O2 interstitial in amorphous InGaZnO4, averaged over void-adjacent sites / HISS (remark: a learned potential made the glass; not checked against measurements, and a related check on crystals missed) / correlation energy U including structural relaxation: 0.44 eV